transition-state theory on CCSD(T)//PBE0-D3(BJ) run on gas-phase reaction WCl6 + NH3 → WCl5(NH2) + HCl (remark: not checked against measurements; the barrier from the reactants' complex may be much higher) finished: log10(k′/s⁻¹), with k′ the pseudo-first-order rate constant at 100 Pa co-reactant and 200 °C = -5.5, log10(k′/s⁻¹), with k′ the pseudo-first-order rate constant at 100 Pa co-reactant and 300 °C = -4.1, log10(k′/s⁻¹), with k′ the pseudo-first-order rate constant at 100 Pa co-reactant and 400 °C = -3.0
LC-ωPBE-D3(BJ)/SMD//B3LYP-D4 run on aqueous cleavage of the Si-O bond of Si(OSi(OH)3)(OH)2-OSi(OH)3 (a cluster model of SiO2) by HF with H3O⁺, 3 further explicit waters, etchant at 1 mol/L, its parts already together, an alternative to the lowest path found, associative path (remark: this method missed its lab check) finished: largest free energy barrier at 25 °C measured from the reactants or any preceding minimum = 59.9 kJ/mol
LAK on r2SCAN geometries run on amorphous indium-zinc oxide (1:3 In:Zn), O atom (bonded to 1 In and 3 Zn; to 1 In and 4 Zn without the defect; 3.80 Å from the defect) at interstitial H (charge -1; as H on metal; nearest metals Zn at 1.6 Å, Zn at 1.8 Å, In at 2.2 Å, Zn at 2.6 Å and Zn at 3.4 Å) (remark: such values missed their lab check; a learned potential made the glass; usually not the lowest form at this charge; includes a lasting rearrangement of the glass) finished: ¹⁷O quadrupole coupling constant (C_Q) = 2.74 MHz
r2SCAN+rVV10 run on wurtzite CoO(0001) with 5.7 bridging OH per nm² (a model of cobalt's native oxide), reaction O-H* + Mo(NMe2)4 → O-Mo(NMe2)3* + HNMe2 (Mo(NMe2)4 = tetrakis(dimethylamido)molybdenum), 1.40 nm² cell finished: d(Mo–O) of the new bond in the product = 1.91 Å
RPBE//rev-vdW-DF2 run on adsorbed AlH(CH3)2 on NiAl(110) (mixed Al/Ni termination, Al precoverage 12.8 nm⁻²), 0.94 nm² cell (remark: the same calculation in rev-vdW-DF2 missed its lab check on clean surfaces) finished: ΔE_ads (negative for stable adsorption) = -0.83 eV, change in E_ads with respect to the pristine surface (positive = less strongly bound) = 0.24 eV
harmonic transition-state theory on optB88-vdW//rev-vdW-DF2 run on Mo–Cl bond scission in MoCl* to give Mo* and Cl* on Si-modified Mo(321) (16.2 Si adatoms per nm²), 1.11 nm² cell (remark: the same calculation in rev-vdW-DF2 missed its lab check on clean surfaces' barriers; the surface itself rearranges) finished: base-10 logarithm of the forward reaction rate constant in s⁻¹ at 200 °C = 6.3, base-10 logarithm of the forward reaction rate constant in s⁻¹ at 300 °C = 7.3, base-10 logarithm of the forward reaction rate constant in s⁻¹ at 400 °C = 8.1
r2SCAN meta-GGA run on monoclinic HfO2 (P21/c), Pb on Hf's site, charge 0 finished: average partial charge from Bader analysis of 2 oxygen atoms 2.1 Å away from the defect center = -1.23 e, average partial charge from Bader analysis of 3 oxygen atoms 2.2 Å away from the defect center = -1.27 e, Bader charge on a single O atom at 2.3 Å from the defect centre = -1.30 e, Bader charge on a single O atom at 2.4 Å from the defect centre = -1.31 e, Bader charge on a single Hf atom at 3.3 Å from the defect centre = 2.65 e, average partial charge from Bader analysis of 5 hafnium atoms 3.5 Å away from the defect center = 2.65 e
r2SCAN meta-GGA run on the Σ3 (110) twist grain boundary in fluorite NiSi2 (remark: not checked against measurements) finished: specific grain boundary energy = 0.584 J m-2, excess volume per unit area = 0.09 Å
B3LYP-D4/C-PCM run on third transition state in the aqueous cleavage of the Si-O bond of SiF3-OGe(OH)3 (a cluster model of SiGe's oxide) by F⁻, 3 further explicit waters, etchant at 1 mol/L, associative path; at this point: 3 H transfers finished: length of the Si–O bond to the leaving group = 1.799 Å, magnitude of the imaginary vibrational frequency = 589 1/cm
HSE06 on r2SCAN geometries run on amorphous InGaZnO4 with a low mass density of 4.75 g cm⁻³, Zn atom (neighbours O at 1.88, 1.91 and 1.95 Å; nearest metal Ga at 2.97 Å; 4.56 Å from the defect) at an O vacancy (charge +1; the missing O was bonded to 1 In, 2 Ga and 1 Zn; nearest metals Ga at 1.9 Å, Ga at 2.1 Å, In at 2.3 Å, Zn at 2.5 Å and Ga at 2.9 Å) (remark: a learned potential made the glass; this form is never the stable one in HSE06) finished: integrated s spin density within the atom's PAW sphere = 0.006 electrons, on-site p spin magnetisation within the PAW radius = 0.004 electrons, on-site d spin population (PAW sphere) = 0.001 electrons
one-shot HSE06 on r2SCAN+rVV10 orbitals and geometries run on 8-cation-layer free-standing (10-10) slab of hexagonal wurtzite GaN (P63mc), bare (remark: not checked against measurements; the k-mesh can miss a band edge) finished: mean electron affinity χ of the two faces, referenced to the bulk conduction band minimum = 3.44 eV
r2SCAN meta-GGA run on 4H-SiC, Ta_C, on the 2a site with 4 Si neighbours at a mean 1.89 Å finished: Q_Bader(Ta), q = +2 = 0.80 e, Q_Bader(Ta), q = +1 = -0.06 e, Q_Bader(Ta), q = -1 = 0.49 e
r2SCAN + T-matrix run on wurtzite BeO (No. 186), In_Be, charge +1 (remark: not checked against measurements; the defect's scattering is probably a little low; a weak resonance can come from the cell's size) finished: frequency of resonant phonon scattering = 3.5 THz
DFT-LDA run on w-AlN, (0001) film at +3% biaxial strain, single domain (remark: not checked against measurements) finished: out-of-plane d33,f of a substrate-clamped film = 8.44 pm/V
r2SCAN+rVV10 run on bare W(110), etch step XeF2(g) → F (on 1 W) + XeF (on 3 W) (XeF2 breaking its Xe-F bond), 1.13 nm² cell (remark: not checked against measurements; no saddle was found) finished: energy barrier from the start of the reaction path = 0.00 eV
r2SCAN meta-GGA run on CsCl-structured IrAl(110) with 1 Cl adatom/cell, 101 Å² surface cell (remark: not checked against measurements; a wider cell would probably scatter more) finished: k∥-conserving fraction of electron reflection = 0.94, probability of electron reflection into another band = 0.05
r2SCAN on r2SCAN+rVV10 geometries run on bare, unpassivated NiSi(010) (space group No. 62, Pnma setting, b shortest), surface Ni atom (bonded to 3 Si, and to N of the adsorbate; 0.2 Å above the adsorbate-free surface's top heavy atom) beside reacted NF3 (split into N (on Ni and Si) and 3 × F (on Si)), coverage 0.89 per nm² (remark: the thin slab distorts; the surface is metastable, as it has a lower form; other products may be lower) finished: ground-state Bader charge of Ni = -0.02 e, net Bader charge of the core-ionized nickel atom, core-hole charge included = 0.22 e
r2SCAN on HSE06 geometries run on beta-Si3N4, C_N–V_N pair, charge -1, spin 1/2, on the N site with 3 Si at a mean 1.73 Å and the N site with 3 Si at a mean 1.74 Å, about Cs symmetry, nucleus: N with 3 Si at 1.73 to 1.74 Å, 4.16 Å from the atom with the most spin, mean of 2 alike finished: C_Q(¹⁴N) = -2.29 MHz, spin-up minus spin-down electron count in the atom's Voronoi cell = 0.004 electrons
r2SCAN+rVV10 run on tetragonal (P42/nmc) ZrO2 with Sr on 6.25% of the cation sites and compensating vacancies on 3.12% of the O sites, clamped to the polar phase's (111) plane at +2% biaxial strain, in its own lowest orientation, one quasi-random Zr30Sr2O62 cell (remark: the tetragonal cell is distorted, and is tetragonal only on average) finished: Sr effective coordination number = 7.7, average bond length of Sr = 2.479 Å, Zr effective coordination number = 6.4, average bond length of Zr = 2.147 Å, O effective coordination number = 3.2, average bond length of O = 2.156 Å
HSE06 hybrid DFT run on 3C-GaP, F_i, in the lowest form on its migration path (remark: not checked against measurements) finished: isotropic elastic dipole in charge state -1 with the Fermi level at the VBM (positive for lattice expansion) = 3.5 eV
RPBE run on single copper adatom on Co(0001) whose surface layer is a quarter Pb (remark: the added element's arrangement is assumed) finished: place-exchange energy with a surface atom = -0.577 eV
rev-vdW-DF2 run on the reaction COOH* → CO2* + H* on Al-terminated Al3Ta(110) (remark: not checked against measurements) finished: ΔE_r (each adsorbed species calculated separately) = -0.13 eV
RPBE ΔSCF on r2SCAN+rVV10 geometries run on bare Pt(111), O atom (in Cl2MoO; bonded to Mo) of the adsorbed product of the step MoO2Cl2 → MoOCl2* + O*, coverage 0.94 per nm² (remark: not checked against measurements; the program warned about the relaxation's electronic state; the product may have lower forms) finished: O 1s binding energy shift relative to O bonded to Mo in gas-phase MoO2Cl2 (work function of the adsorbate-free surface added) = -2.59 eV
HSEsol run on diamond cubic Si (Fd-3m), B on Si's site next to Ga on Si's site, in its lowest form at each charge finished: trace of the relaxation volume tensor for q = -1, E_F at the VBM = -13.4 Å³, V_rel (q = -1, E_F = CBM) = -10.6 Å³, slope of defect formation energy vs. (001) biaxial tensile strain, charge state -1, Fermi level at VBM = 104 meV/%, minimum ∂E_form/∂ε over orientations, uniaxial tension along [110] with lateral relaxation, charge state -1, Fermi level at E_v = 28 meV/%, formation energy change per unit tensile strain under [110] uniaxial stress, highest value over orientations, q = -1, E_F at the valence band maximum = 68 meV/%